{"compound": "a-InGaZnO4 obtained at a quenching rate of 270 K ps⁻¹", "system": "Zn atom (bonded to 4 O; 1.61 Å from the defect) at an O vacancy (charge +2; the missing O was bonded to 1 In, 1 Ga and 2 Zn; nearest metals Zn at 1.6 Å, In at 2.3 Å, Zn at 2.3 Å, Ga at 2.7 Å and In at 3.4 Å)", "method": "r²SCAN", "remark": "such values missed their lab check; a learned potential made the glass", "electric quadrupole interaction constant C_Q(⁶⁷Zn) [MHz]": 20.1, "asymmetry parameter η of the electric field gradient tensor": 0.14}